Relaxed structures from a DFT study of interstitial C near the interface of SiO2 on 4H-SiC(1-100)

They can include metastable forms and reference structures, such as a clean host or a free molecule. Learned potentials proposed many of the starting structures, and made any amorphous part.

A periodic cell (C81H4O69Si112, charge -2), relaxed in r2SCAN:
266
Lattice="12.3112 0 0 0 10.0772 0 -0.1149 0.7693 25.09" pbc="T T T"
Si 7.655 5.169 0.183
Si 4.563 5.28 0.173
C 7.794 7.073 0.21
C 1.528 7.189 0.238
C 4.641 7.195 0.156
H 3.073 10.03 0.171
Si 10.785 5.145 0.347
Si 1.514 5.299 0.319
C 10.778 7.037 0.368
C 6.109 4.577 1.046
Si 6.132 2.693 1.134
Si 3.063 2.783 1.121
C 9.187 4.541 1.117
Si 3.093 7.764 1.137
Si 6.199 7.773 1.062
Si 0.021 2.653 1.156
Si 9.221 2.696 1.22
C 0.024 4.539 1.171
C 3.07 4.678 1.181
Si 0.005 7.763 1.185
Si 9.25 7.758 1.202
C 3.08 9.632 1.195
C 12.271 9.641 1.189
C 6.204 9.656 1.156
C 9.229 9.653 1.175
Si 1.537 0.195 2.043
Si 4.629 0.204 2.025
C 1.565 2.087 2.02
C 4.588 2.102 1.995
Si 7.701 0.189 2.09
Si 10.76 0.186 2.097
C 7.668 2.086 2.056
C 10.78 2.081 2.061
Si 6.146 5.216 2.878
Si 9.216 5.209 2.916
C 0.011 7.101 2.937
C 3.09 7.137 2.915
C 6.184 7.115 2.851
C 9.245 7.106 2.945
Si 0.007 5.2 2.951
Si 3.082 5.249 2.951
Si 1.552 2.704 3.812
Si 4.607 2.707 3.797
Si 7.685 2.702 3.823
Si 10.78 2.699 3.831
C 1.547 4.594 3.834
C 4.622 4.598 3.8
C 7.68 4.591 3.793
C 10.763 4.588 3.809
Si 1.549 7.745 3.829
Si 7.7 7.732 3.816
Si 10.785 7.729 3.842
Si 4.639 7.75 3.789
C 1.538 9.632 3.813
C 4.631 9.638 3.797
C 7.704 9.621 3.838
C 10.773 9.618 3.846
Si 0.008 0.18 4.725
Si 3.084 0.181 4.703
Si 6.16 0.183 4.711
Si 9.239 0.177 4.734
C 0.013 2.077 4.693
C 3.08 2.077 4.687
C 6.146 2.077 4.678
C 9.234 2.074 4.692
Si 1.541 5.22 5.621
Si 4.624 5.221 5.59
Si 7.693 5.219 5.59
Si 10.772 5.218 5.602
C 1.547 7.114 5.6
C 4.633 7.118 5.565
C 7.702 7.112 5.582
C 10.783 7.109 5.604
Si 0.009 2.696 6.479
Si 3.078 2.697 6.473
Si 6.154 2.696 6.461
Si 9.242 2.695 6.474
C -0.007 4.588 6.491
C 3.087 4.59 6.486
C 6.156 4.585 6.46
C 9.237 4.587 6.473
Si 0.006 7.734 6.51
Si 3.092 7.736 6.488
Si 6.167 7.739 6.479
Si 9.242 7.735 6.496
C 0.009 9.621 6.488
C 3.082 9.624 6.47
C 6.165 9.626 6.471
C 9.247 9.622 6.491
C 4.617 2.072 7.317
C 7.699 2.071 7.322
C 10.785 2.075 7.339
C 1.541 2.072 7.351
Si 1.544 10.255 7.386
Si 4.622 10.256 7.361
Si 7.707 10.255 7.374
Si 10.787 10.254 7.394
Si 6.158 5.213 8.246
C 6.175 7.107 8.236
Si -0.015 5.212 8.294
Si 3.087 5.213 8.289
Si 9.239 5.215 8.273
C 0 7.106 8.282
C 3.093 7.109 8.261
C 9.244 7.108 8.259
Si 4.615 2.696 9.097
Si 7.709 2.688 9.105
Si 10.786 2.694 9.133
C 1.525 4.574 9.144
C 7.693 4.583 9.103
Si 4.651 7.728 9.148
C 4.629 9.612 9.112
C 7.716 9.618 9.133
Si 1.536 2.677 9.15
C 4.641 4.586 9.155
C 10.755 4.589 9.202
Si 1.549 7.736 9.164
Si 7.707 7.736 9.154
Si 10.766 7.727 9.192
C 1.542 9.621 9.156
C 10.794 9.611 9.158
C 6.149 2.065 9.908
C 9.26 2.056 9.937
C -0.012 2.079 10.024
C 3.099 2.06 9.964
Si 3.1 10.244 10.028
Si 6.167 10.264 9.995
Si 9.257 10.258 10.043
Si 0.007 10.259 10.088
Si 1.523 5.209 10.924
Si 7.675 5.213 10.879
C 1.553 7.108 10.929
C 4.687 7.095 10.919
C 7.707 7.115 10.925
Si 4.68 5.194 10.982
Si 10.741 5.208 11.047
C 10.745 7.105 10.99
Si 6.206 2.631 11.686
Si 9.216 2.613 11.74
C 3.072 4.57 11.739
C 6.17 9.657 11.744
Si 3.036 2.666 11.766
C 9.135 4.498 11.804
Si 0.001 7.732 11.818
Si 3.142 7.7 11.781
Si 6.194 7.802 11.811
C 3.123 9.568 11.789
C 9.272 9.64 11.822
Si 0.041 2.674 11.864
C 6.234 4.531 11.855
C -0.008 4.597 11.911
Si 9.207 7.785 11.865
C 0.007 9.585 11.884
C 1.566 1.977 12.529
C 7.703 2.036 12.462
C 10.765 2.047 12.633
C 4.617 2.08 12.558
Si 4.644 10.276 12.649
Si 7.703 10.358 12.632
Si 1.601 10.265 12.658
Si 10.79 10.267 12.776
O 8.701 4.704 13.214
O 3.291 6.919 13.231
O -0.028 7.037 13.313
Si 3.051 5.309 13.424
O 6.369 7.505 13.437
O 8.972 7.468 13.486
H 10.677 2.463 13.645
Si 7.104 4.346 13.595
Si 0.139 5.435 13.601
O 1.792 9.581 14.143
O 7.664 9.678 14.141
H 4.678 9.812 14.054
Si 4.762 2.932 14.152
O 1.629 5.174 14.177
O 4.163 4.484 14.261
Si 7.663 8.056 14.302
O 6.345 3.118 14.435
O 10.794 9.827 14.374
C 0.693 1.956 14.796
O 11.442 5.033 14.812
O 6.894 5.382 14.868
O 1.222 2.823 15.313
O 4.045 2.179 15.392
Si 1.759 8.994 15.62
O 2.765 7.721 15.781
O 7.658 7.841 15.924
Si 11.179 9.459 15.899
O 0.23 8.575 15.974
Si 6.154 5.234 16.308
Si 11.298 4.692 16.38
O 5.117 6.486 16.411
O 10.936 3.123 16.572
O 9.969 8.688 16.627
O 2.272 10.131 16.688
Si 4.119 2.916 16.834
O 5.399 3.887 16.843
Si 4.007 7.557 16.811
O 11.457 0.631 16.894
O 10.061 5.5 17.03
O 4.621 9.072 17.055
O 2.89 3.907 17.157
O 0.376 4.952 17.215
Si 8.506 8.375 17.219
O 7.352 5.248 17.376
Si 11.627 2.053 17.564
Si 3.578 10.202 17.651
O 4.153 1.63 17.845
O 0.847 2.457 17.922
Si 1.474 3.956 17.896
Si 8.773 5.563 18.009
O 7.786 9.67 17.962
O 3.324 7.127 18.23
O 8.654 7.173 18.345
O 10.922 2.151 19.013
O 3.183 9.649 19.137
O 8.947 4.411 19.176
O 1.798 4.411 19.416
Si 3.348 8.079 19.533
Si 8.034 10.241 19.486
O 9.602 9.822 19.632
O 7.909 1.826 19.776
O 4.812 7.87 20.181
Si 8.572 3.288 20.319
O 2.09 7.663 20.444
O 11.706 8.204 20.359
O 7.032 9.367 20.48
Si 11.247 2.2 20.594
Si 10.678 9.411 20.757
Si 1.194 4.38 20.901
O 0.172 3.132 21.047
O 11.528 0.68 21.1
O 0.395 5.786 21.106
Si 0.63 7.39 21.069
Si 6.13 8.118 21.069
O 9.877 2.831 21.183
O 6.948 6.718 21.223
O 7.755 4.216 21.417
O 2.44 4.153 21.953
O 9.679 8.995 21.951
Si 7.801 5.678 22.146
O 9.253 6.439 22.338
O 0.648 7.938 22.576
O 5.544 8.36 22.553
Si 9.396 7.899 23.068
O 2.975 8.97 23.114
Si 2.766 4.517 23.493
Si 4.51 8.937 23.626
O 4.12 5.426 23.747
O 7.322 5.495 23.7
Si 1.446 8.808 23.654
O 0.818 10.325 23.692
O 4.989 10.508 23.743
O 7.678 0.9 23.855
O 10.53 0.87 23.89
O 1.484 5.435 23.906
O 8.027 8.25 23.909
H 10.729 5.502 24.025
O 10.68 8.125 24.038
Si 12.018 1.044 24.568
Si 6.204 1.121 24.558
Si 9.104 1.204 24.6
O 2.889 3.266 24.56
O 5.994 2.732 24.738
O -0.061 2.664 24.759
O 9.113 2.827 24.805

A periodic cell (C81H4O69Si112, charge -1, net moment 1 μB), relaxed in r2SCAN:
266
Lattice="12.3112 0 0 0 10.0772 0 -0.1149 0.7693 25.09" pbc="T T T"
Si 7.651 5.169 0.18
Si 4.56 5.28 0.173
C 7.789 7.072 0.208
C 1.524 7.187 0.24
C 4.637 7.194 0.155
H 3.068 10.028 0.17
Si 10.781 5.144 0.343
Si 1.511 5.297 0.316
C 10.773 7.036 0.367
C 6.106 4.576 1.047
Si 6.128 2.692 1.132
Si 3.06 2.782 1.12
C 9.184 4.54 1.116
Si 3.089 7.763 1.134
Si 6.194 7.773 1.058
Si 0.017 2.652 1.154
Si 9.217 2.696 1.218
C 0.02 4.538 1.169
C 3.066 4.677 1.181
Si 0.001 7.761 1.182
Si 9.246 7.757 1.199
C 3.076 9.631 1.194
C 12.266 9.64 1.188
C 6.199 9.656 1.155
C 9.225 9.652 1.173
Si 1.532 0.193 2.039
Si 4.625 0.203 2.02
C 1.561 2.086 2.022
C 4.584 2.101 1.996
Si 7.697 0.188 2.085
Si 10.756 0.185 2.093
C 7.664 2.085 2.056
C 10.776 2.08 2.061
Si 0.003 5.198 2.946
Si 3.077 5.248 2.947
Si 6.142 5.214 2.873
Si 9.212 5.208 2.911
C 0.006 7.099 2.937
C 3.086 7.135 2.916
C 6.18 7.114 2.85
C 9.24 7.105 2.944
Si 1.546 2.702 3.811
Si 4.602 2.705 3.794
Si 7.681 2.701 3.819
Si 10.775 2.698 3.827
C 1.542 4.592 3.835
C 4.617 4.596 3.799
C 7.676 4.589 3.792
C 10.759 4.586 3.809
Si 1.544 7.743 3.824
Si 4.634 7.749 3.784
Si 7.696 7.731 3.81
Si 10.78 7.727 3.836
C 1.533 9.63 3.813
C 4.627 9.637 3.796
C 7.7 9.619 3.837
C 10.769 9.616 3.845
Si 0.003 0.178 4.72
Si 3.079 0.179 4.697
Si 6.155 0.181 4.703
Si 9.235 0.175 4.727
C 0.006 2.075 4.698
C 3.076 2.075 4.689
C 6.142 2.075 4.679
C 9.229 2.072 4.693
Si 1.535 5.218 5.616
Si 4.618 5.22 5.582
Si 7.69 5.218 5.582
Si 10.768 5.216 5.596
C 1.542 7.112 5.6
C 4.628 7.117 5.565
C 7.698 7.11 5.582
C 10.779 7.107 5.603
Si 0.003 2.694 6.479
Si 3.073 2.695 6.47
Si 6.15 2.694 6.455
Si 9.238 2.694 6.469
C -0.013 4.585 6.494
C 3.082 4.587 6.485
C 6.152 4.583 6.457
C 9.233 4.584 6.472
Si 0.002 7.732 6.505
Si 3.087 7.734 6.481
Si 6.163 7.737 6.47
Si 9.239 7.732 6.488
C 0.004 9.619 6.489
C 3.076 9.622 6.469
C 6.16 9.624 6.468
C 9.244 9.619 6.49
C 4.615 2.07 7.321
C 7.695 2.068 7.325
C 1.536 2.07 7.355
C 10.775 2.072 7.35
Si 1.54 10.253 7.382
Si 4.617 10.253 7.351
Si 7.703 10.252 7.362
Si 10.783 10.25 7.388
Si 6.152 5.213 8.233
C 6.171 7.106 8.234
Si -0.019 5.209 8.291
Si 3.079 5.211 8.279
Si 9.238 5.214 8.263
C -0.004 7.102 8.283
C 3.088 7.107 8.259
C 9.242 7.105 8.258
Si 1.53 2.675 9.147
Si 4.606 2.694 9.091
Si 7.704 2.688 9.096
Si 10.783 2.692 9.137
C 1.521 4.572 9.146
C 4.636 4.583 9.149
C 7.689 4.579 9.095
Si 4.644 7.727 9.136
Si 7.704 7.733 9.141
C 4.623 9.612 9.107
C 7.712 9.616 9.128
C 10.747 4.585 9.211
Si 1.546 7.733 9.161
Si 10.765 7.723 9.187
C 1.538 9.618 9.157
C 10.792 9.608 9.159
C 6.151 2.065 9.918
C 9.242 2.047 9.959
C -0.019 2.076 10.031
C 3.096 2.057 9.966
Si 3.093 10.241 10.025
Si 9.257 10.242 10.03
Si 6.159 10.255 9.977
Si 0.005 10.255 10.088
Si 1.519 5.207 10.923
Si 7.674 5.218 10.852
C 1.551 7.106 10.931
C 4.68 7.095 10.912
C 7.708 7.112 10.918
Si 4.658 5.203 10.958
Si 10.746 5.213 11.05
C 10.747 7.103 10.994
Si 9.262 2.64 11.738
Si 6.149 2.664 11.673
C 3.071 4.566 11.739
C 6.162 9.641 11.728
Si 3.025 2.664 11.761
C 9.118 4.503 11.804
C 6.225 4.561 11.842
Si 0.005 7.728 11.824
Si 3.137 7.697 11.782
Si 6.188 7.785 11.797
C 3.12 9.564 11.789
C 9.274 9.627 11.814
Si 0.045 2.674 11.865
C -0.009 4.595 11.917
Si 9.21 7.768 11.86
C 0.005 9.582 11.888
C 7.691 1.97 12.374
C 1.563 1.973 12.527
C 4.611 2.075 12.555
Si 4.637 10.267 12.645
Si 7.696 10.258 12.605
C 10.766 2.047 12.651
Si 1.6 10.263 12.662
Si 10.796 10.26 12.784
O 8.655 4.67 13.221
O 3.304 6.912 13.23
O -0.015 7.033 13.317
Si 3.063 5.303 13.424
O 6.376 7.504 13.428
O 8.965 7.46 13.486
Si 7.036 4.522 13.583
Si 0.152 5.431 13.61
H 10.7 2.459 13.666
Si 4.805 2.934 14.136
O 7.658 9.679 14.137
H 4.691 9.815 14.051
O 4.203 4.48 14.243
O 1.645 5.159 14.18
O 1.797 9.596 14.151
O 6.435 3.134 14.275
Si 7.663 8.048 14.316
O 10.789 9.827 14.377
C 0.699 1.97 14.803
O 11.452 5.028 14.815
O 6.835 5.444 14.9
O 1.303 2.787 15.316
O 4.138 2.171 15.387
Si 1.766 9.001 15.629
O 2.776 7.73 15.778
O 7.66 7.852 15.932
Si 11.186 9.461 15.907
O 0.236 8.576 15.968
Si 11.322 4.692 16.39
Si 6.151 5.265 16.368
O 5.1 6.488 16.486
O 10.962 3.123 16.571
O 9.97 8.692 16.62
O 2.279 10.138 16.694
Si 4.152 2.911 16.836
O 5.444 3.87 16.813
Si 3.986 7.572 16.846
O 11.471 0.635 16.89
O 10.088 5.503 17.04
O 2.925 3.905 17.147
O 4.618 9.078 17.079
O 0.412 4.95 17.201
Si 8.515 8.383 17.235
O 7.381 5.257 17.383
Si 11.649 2.054 17.57
Si 3.576 10.209 17.673
O 4.168 1.633 17.847
O 0.874 2.456 17.912
Si 1.506 3.953 17.895
Si 8.805 5.568 18.028
O 7.791 9.676 17.965
O 3.274 7.154 18.248
O 8.674 7.178 18.351
O 10.943 2.152 19.014
O 8.968 4.411 19.183
O 3.175 9.67 19.157
O 1.825 4.406 19.412
Si 8.04 10.245 19.495
Si 3.336 8.099 19.559
O 9.608 9.823 19.631
O 7.918 1.83 19.779
O 4.815 7.879 20.167
Si 8.584 3.289 20.328
O 11.703 8.2 20.364
O 2.09 7.686 20.479
O 7.034 9.368 20.48
Si 11.261 2.198 20.599
Si 10.679 9.411 20.762
Si 1.21 4.378 20.897
O 0.189 3.13 21.04
O 11.535 0.677 21.102
O 0.406 5.783 21.092
Si 0.625 7.389 21.081
Si 6.129 8.12 21.068
O 9.89 2.83 21.185
O 6.944 6.718 21.218
O 7.761 4.218 21.416
O 2.451 4.153 21.951
O 9.673 9.001 21.952
Si 7.799 5.681 22.145
O 9.248 6.445 22.336
O 5.534 8.358 22.548
O 0.631 7.927 22.591
Si 9.389 7.904 23.068
O 2.967 8.965 23.114
Si 2.768 4.514 23.493
Si 4.502 8.935 23.623
O 4.121 5.424 23.75
O 7.318 5.495 23.698
Si 1.439 8.804 23.655
O 0.813 10.323 23.692
O 4.983 10.506 23.742
O 7.673 0.9 23.853
O 10.526 0.871 23.888
O 1.484 5.431 23.905
O 8.018 8.252 23.908
H 10.725 5.501 24.021
O 10.671 8.13 24.04
Si 12.014 1.043 24.565
Si 6.199 1.12 24.553
Si 9.099 1.204 24.596
O 2.887 3.263 24.561
O 5.989 2.73 24.738
O -0.064 2.663 24.759
O 9.109 2.827 24.804

A periodic cell (C81H4O69Si112, charge -4), relaxed in r2SCAN:
266
Lattice="12.3112 0 0 0 10.0772 0 -0.1149 0.7693 25.09" pbc="T T T"
Si 4.502 5.289 0.224
Si 7.578 5.268 0.196
C 1.43 7.183 0.235
C 4.551 7.186 0.235
H 3.004 10.019 0.2
Si 10.68 5.159 0.328
Si 1.434 5.294 0.317
C 10.609 7.049 0.305
C 7.605 7.045 0.412
Si 6.057 2.698 1.15
Si 2.987 2.788 1.141
C 9.113 4.55 1.135
C 6.032 4.569 1.067
Si 6.133 7.733 1.143
Si 12.182 7.759 1.133
Si 9.138 2.713 1.23
Si 12.242 2.661 1.167
C 12.247 4.552 1.172
C 2.983 4.678 1.204
Si 9.068 7.724 1.17
Si 3.003 7.759 1.156
C 2.994 9.63 1.227
C 6.118 9.643 1.221
C 9.147 9.646 1.212
C 12.182 9.641 1.202
C 1.479 2.092 2.039
C 4.506 2.1 2.024
Si 1.447 0.195 2.055
Si 4.55 0.199 2.055
Si 7.623 0.19 2.116
Si 10.668 0.183 2.113
C 7.593 2.091 2.084
C 10.699 2.084 2.085
Si 6.064 5.234 2.891
Si 9.134 5.232 2.912
C 12.217 7.109 2.922
Si 12.229 5.209 2.951
Si 2.997 5.252 2.968
C 2.989 7.141 2.951
C 6.049 7.126 2.962
C 9.164 7.124 2.981
Si 1.468 2.713 3.828
Si 4.524 2.716 3.815
Si 7.609 2.716 3.837
Si 10.698 2.713 3.846
C 4.537 4.603 3.827
C 7.603 4.601 3.816
C 10.683 4.598 3.829
Si 1.446 7.749 3.829
Si 7.609 7.732 3.838
Si 10.691 7.736 3.848
Si 4.535 7.754 3.843
C 1.45 9.64 3.838
C 4.539 9.645 3.842
C 1.46 4.602 3.856
C 7.625 9.628 3.876
C 10.695 9.627 3.875
Si 2.998 0.191 4.724
Si 6.079 0.189 4.73
Si 12.234 0.189 4.742
C 2.995 2.085 4.715
C 6.07 2.084 4.707
C 9.157 2.084 4.728
C 12.24 2.087 4.725
Si 9.161 0.186 4.752
Si 1.461 5.231 5.636
Si 4.545 5.227 5.604
Si 7.619 5.233 5.6
Si 10.701 5.227 5.608
C 1.459 7.125 5.623
C 4.535 7.126 5.627
C 7.625 7.122 5.622
C 10.708 7.12 5.633
Si 3.003 2.709 6.489
Si 6.079 2.711 6.476
Si 9.174 2.711 6.497
Si 12.24 2.713 6.504
C 3.011 4.599 6.517
C 6.082 4.596 6.48
C 9.167 4.599 6.497
C 12.231 4.6 6.515
Si 3.003 7.744 6.519
Si 6.089 7.747 6.501
Si 9.166 7.745 6.511
Si 12.239 7.746 6.527
C 3 9.634 6.506
C 6.09 9.635 6.504
C 9.176 9.634 6.525
C 12.242 9.635 6.519
C 4.546 2.081 7.345
C 1.463 2.083 7.379
C 7.629 2.082 7.361
C 10.71 2.091 7.402
Si 1.466 10.268 7.404
Si 4.549 10.265 7.378
Si 7.633 10.264 7.391
Si 10.716 10.27 7.417
Si 3.014 5.227 8.312
Si 6.09 5.22 8.251
Si 9.177 5.232 8.279
Si 12.237 5.221 8.301
C 3.02 7.119 8.305
C 6.107 7.117 8.273
C 9.177 7.121 8.287
C 12.24 7.119 8.314
Si 4.556 2.705 9.106
Si 7.63 2.708 9.13
C 7.626 4.595 9.11
C 4.566 9.619 9.143
Si 1.456 2.703 9.165
Si 10.724 2.712 9.189
C 1.458 4.59 9.172
C 4.579 4.594 9.186
C 10.698 4.605 9.225
Si 1.48 7.747 9.192
Si 4.586 7.735 9.173
Si 10.697 7.747 9.204
Si 7.645 7.751 9.17
C 1.47 9.632 9.182
C 7.652 9.633 9.166
C 10.728 9.633 9.195
C 3.026 2.055 9.951
C 6.085 2.069 9.965
C 9.167 2.078 10.025
Si 3.029 10.242 10.039
Si 6.099 10.265 10.015
C 12.248 2.089 10.096
Si 9.193 10.272 10.065
Si 12.263 10.273 10.113
Si 1.472 5.222 10.945
Si 7.634 5.235 10.856
Si 4.618 5.222 10.999
Si 10.702 5.254 11.037
C 1.491 7.124 10.968
C 4.645 7.116 10.957
C 7.66 7.134 10.957
C 10.689 7.144 11.005
Si 2.981 2.72 11.681
Si 6.042 2.681 11.715
Si 9.199 2.681 11.796
C 3.022 4.608 11.771
C 9.11 4.558 11.78
Si 3.091 7.705 11.808
Si 12.255 7.756 11.839
C 3.067 9.573 11.811
C 6.119 9.672 11.785
Si -0.015 2.737 11.903
C 6.198 4.558 11.869
C 12.242 4.642 11.95
Si 6.156 7.803 11.857
Si 9.164 7.819 11.88
C -0.038 9.608 11.913
C 9.209 9.695 11.859
C 1.551 2.019 12.637
C 4.518 2.102 12.588
C 7.59 2.115 12.625
C 10.723 2.083 12.712
Si 1.568 10.228 12.71
Si 4.567 10.306 12.678
Si 7.631 10.33 12.679
Si 10.766 10.292 12.815
O 8.695 4.939 13.155
O 3.282 6.945 13.267
O 12.201 7.09 13.337
Si 7.151 4.441 13.524
Si 3.013 5.335 13.481
O 6.39 7.499 13.493
O 8.979 7.564 13.518
Si 0.079 5.49 13.634
H 10.7 2.487 13.733
O 7.311 2.83 13.886
C 1.986 2.428 14.04
H 4.615 9.837 14.079
Si 3.803 2.787 14.16
O 1.573 5.286 14.203
O 1.762 9.6 14.215
O 7.612 9.727 14.203
O 4.073 4.455 14.35
Si 7.671 8.099 14.352
O 10.878 9.838 14.397
O 1.116 2.607 14.946
O 6.696 5.108 14.886
O 11.397 5.115 14.853
O 4.512 2.167 15.477
Si 1.872 8.994 15.705
O 2.886 7.719 15.89
O 7.722 7.828 15.947
Si 11.28 9.408 15.913
O 0.342 8.546 16.031
Si 11.437 4.671 16.403
Si 6.243 5.189 16.428
O 11.059 3.103 16.501
O 5.245 6.462 16.479
O 10.081 8.575 16.572
O 2.424 10.123 16.753
O 11.522 0.601 16.869
Si 4.361 2.866 16.916
Si 4.157 7.558 16.915
O 3.057 3.813 17.025
O 5.597 3.869 17.102
O 0.57 4.894 17.139
O 4.775 9.08 17.061
O 7.621 5.252 17.221
O 10.296 5.475 17.21
Si 8.626 8.345 17.235
Si 11.772 2.039 17.482
Si 3.735 10.174 17.732
O 1.011 2.383 17.794
Si 1.655 3.868 17.796
O 4.309 1.602 17.93
O 8.014 9.689 17.927
Si 8.931 5.549 18.074
O 3.613 7.143 18.379
O 8.764 7.16 18.367
O 11.095 2.214 18.939
O 8.987 4.421 19.247
O 3.403 9.623 19.214
O 2.014 4.299 19.32
Si 8.276 10.216 19.485
O 9.877 9.827 19.573
O 8.118 1.801 19.722
Si 3.787 8.098 19.708
O 0.026 8.412 19.996
O 5.264 8.016 20.251
Si 8.687 3.235 20.36
O 7.279 9.398 20.433
Si 11.414 2.234 20.524
Si 11.109 9.382 20.53
O 2.56 7.639 20.668
Si 1.365 4.424 20.793
O 0.649 5.882 20.876
O 11.775 0.724 21.001
O 0.291 3.229 20.964
Si 0.984 7.476 20.959
O 10.044 2.809 21.153
O 6.938 6.472 21.225
Si 6.602 8.118 21.386
O 7.815 4.015 21.498
O 10.434 8.495 21.641
O 2.52 4.194 21.938
Si 7.832 5.519 22.184
O 9.334 6.192 22.274
O 0.707 7.949 22.482
O 7.947 8.363 22.5
O 5.496 8.242 22.634
Si 9.421 7.796 22.662
O 2.949 9.009 23.201
Si 2.745 4.533 23.506
Si 1.409 8.804 23.648
O 7.351 5.417 23.745
Si 4.501 8.883 23.674
O 0.726 10.303 23.703
O 4.078 5.441 23.794
O 4.956 10.468 23.773
O 7.615 0.856 23.904
O 10.451 0.859 23.893
O 1.433 5.421 23.902
H 10.671 5.469 24.026
O 10.305 8.164 24.001
Si 11.934 1.037 24.577
Si 6.146 1.077 24.61
Si 9.032 1.178 24.636
O 2.831 3.275 24.575
O 5.927 2.694 24.778
O 12.172 2.658 24.775
O 9.047 2.806 24.832
